Calculated properties

* Ba2Ir2In3 (space group C2/m): r²SCAN partial DOS of Ba 5d states at EF per eV and Ba atom 0.33, partial DOS of Ir 5d states at EF per eV and Ir atom 0.36, partial DOS of In 5s states at EF per eV and In atom 0.037, partial DOS of In 5p states at EF per eV and In atom 0.35
* La2CuGaS5 (space group Cmc21): r2SCAN shifted to the HSE06 gap index of refraction for a-polarized light (589 nm) 2.94, RI at 589 nm (along b) 2.92, refractive index for 589 nm light polarised parallel to the c-axis 2.94